tetragonal (P42/nmc) HfO2 (clamped to the polar phase's (011) plane at +3% biaxial strain, in its own lowest orientation) was studied in r2SCAN+rVV10 (remark: this method missed its lab check; the tetragonal cell is distorted, and is tetragonal only on average), where its energy referenced to the polar Pca21 film equals 54.7 meV per formula unit.